Calculated properties

r2SCAN predicts that Mg2Ta2O7 (Fd-3m) has an effective mass of electrons of 0.53 mₑ.

SevenNet-l3i5 (machine-learned potential) gives C5 Mo2 Si3 (No. 160) (-1% axial strain in the [0001] direction) an atomic volume of 11.4 Å³ per atom.

PBEsol predicts that Al2 Ga4 N3 P3 (No. 156) has a G_VRH of 62.15 GPa, a Young's modulus E in the Hill approximation of 158.3 GPa, a C11 of 198.3 GPa, a C12 of 73.16 GPa, a C13 of 65.78 GPa and a C33 of 246.1 GPa.

LDA predicts that Ag₂CaSnS₄ (silver calcium tin sulfide) (No. 121) has a heat of formation of -0.76 eV atom⁻¹.

r2SCAN predicts that N1 Si2 Sr6 (No. 225) has an atomic volume of 30.5 Å³ per atom.

HSE06 gives CsSnFBr2 (P21/m) (at 3 GPa) a lowest q = 0 optical phonon frequency ν_opt (minus sign if imaginary) of 38.05 cm^-1.

PBEsol gives Ta₆O (tantalum oxide) (No. 12) (pressurized to 5 GPa) an atomic volume of 15.7 Å³ per atom.

r2SCAN gives LiIr₂Ge₂ (lithium iridium germanide) (No. 139) a bulk elastic modulus of 129 GPa.